## LaPd2Ge2 (space group No. 139), uniaxial [001] strain of -1.5%
r2SCAN meta-GGA results
density of states within about 0.2 eV of the Fermi level: 0.491 states/eV per atom
energy relative to the unstrained cell: 1.484 meV/atom
uniaxial stress, positive in tension: -1.496 GPa

## SnSi3CGe3 (space group No. 25), -2.4% isotropic strain within the (001) plane
PBEsol+D3(BJ) results
density of states within about 0.2 eV of the Fermi level: 0.134 states/eV per atom

## 1T-TiSe2 (space group No. 164), under 4.5 GPa
PBE+D3(BJ) results
density of states within about 0.2 eV of the Fermi level: 0.317 states/eV per atom
mean Fermi velocity: 4.729 10⁵ m/s

## ordered Zr0.5Ti0.5N (space group No. 123), (100) plane strained biaxially by +2.25%, remaining dimensions unchanged
DFT (PBEsol) results
density of states within about 0.2 eV of the Fermi level: 0.431 states/eV per atom
mean Fermi velocity: 7.089 10⁵ m/s
energy relative to the unstrained cell: 21.30 meV/atom
mean in-plane stress, positive in tension: 13.41 GPa

## Fe7Co (space group No. 229)
DFT-LDA results
density of states within about 0.2 eV of the Fermi level: 0.927 states/eV per atom
spin polarisation near the Fermi level: 22.41 %
largest spin moment on one atom: 2.239 μB

## MnWC2 (space group No. 38)
DFT (PBEsol) results
density of states within about 0.2 eV of the Fermi level: 0.437 states/eV per atom
mean Fermi velocity: 3.949 10⁵ m/s

## Ag2CuBi (space group No. 25)
DFT (PBEsol) results
density of states within about 0.2 eV of the Fermi level: 0.385 states/eV per atom

## CoAl3 (space group R-3m)
DFT (PBEsol) results
density of states within about 0.2 eV of the Fermi level: 0.507 states/eV per atom
mean Fermi velocity: 5.141 10⁵ m/s
spin polarisation near the Fermi level: -21.02 %
largest spin moment on one atom: 0.598 μB

## CaCdAl (space group P-62m)
DFT (PBEsol) results
density of states within about 0.2 eV of the Fermi level: 0.581 states/eV per atom

## Pt3Se2Te4 (space group C2/m), C2/m order with 44% unlike pairs
r²SCAN+D3(BJ) results
density of states within about 0.2 eV of the Fermi level: 0.294 states/eV per atom
energy relative to the Cm order: -6.771 meV/atom

## Ir3NiSi4 (space group No. 146)
DFT-LDA results
density of states within about 0.2 eV of the Fermi level: 0.287 states/eV per atom

## ScSbTe3 (space group Immm), at 4 GPa
DFT-LDA results
density of states within about 0.2 eV of the Fermi level: 0.504 states/eV per atom

## Pt3Zn2Al (space group No. 123)
PW91 results
remark: doubtful: the k-mesh, or the interpolation on it, may be too coarse
density of states within about 0.2 eV of the Fermi level: 0.235 states/eV per atom

## Pd3Ni3GeSi2 (space group No. 6)
DFT (PBEsol) results
density of states within about 0.2 eV of the Fermi level: 0.247 states/eV per atom

## SrCu4As2 (space group No. 166), -3% isotropic strain within the (0001) plane
AM05 results
density of states within about 0.2 eV of the Fermi level: 0.292 states/eV per atom

## ordered Al0.5In1.5SbBi (space group No. 42)
DFT (PBEsol) results
density of states within about 0.2 eV of the Fermi level: 0.299 states/eV per atom

## NbHfSTe3 (space group No. 156)
r²SCAN+rVV10 results
density of states within about 0.2 eV of the Fermi level: 0.507 states/eV per atom

## Nb4CN3 (space group No. 156), -2.25% isotropic strain within the (0001) plane
DFT (PBE) results
density of states within about 0.2 eV of the Fermi level: 0.333 states/eV per atom
energy relative to the unstrained cell: 12.81 meV/atom
mean in-plane stress, positive in tension: -7.102 GPa

## hexagonal WN (space group No. 187), -1.5% isotropic strain within the (11-20) plane
SCAN results
density of states within about 0.2 eV of the Fermi level: 0.461 states/eV per atom
mean Fermi velocity: 7.652 10⁵ m/s
energy relative to the unstrained cell: 12.12 meV/atom
mean in-plane stress, positive in tension: -12.96 GPa

## IrPd2Au3 (space group No. 12)
DFT (PBE) results
density of states within about 0.2 eV of the Fermi level: 0.926 states/eV per atom

## RuNiAl4 (space group No. 166), (10-10) plane strained biaxially by +3%, remaining dimensions unchanged
DFT (PBEsol) results
density of states within about 0.2 eV of the Fermi level: 0.560 states/eV per atom
energy relative to the unstrained cell: 22.49 meV/atom
mean in-plane stress, positive in tension: 7.297 GPa

## CoGe (space group F-43m)
DFT-LDA results
density of states within about 0.2 eV of the Fermi level: 0.589 states/eV per atom
energy relative to the C2/m structure: 797.0 meV/atom

## FeNiBr4, sheet
WC results
density of states within about 0.2 eV of the Fermi level: 1.218 states/eV per atom
spin polarisation near the Fermi level: -37.25 %
largest spin moment on one atom: 3.503 μB

## NbSn2S6 (space group No. 164), under 3 GPa
DFT-LDA results
density of states within about 0.2 eV of the Fermi level: 0.256 states/eV per atom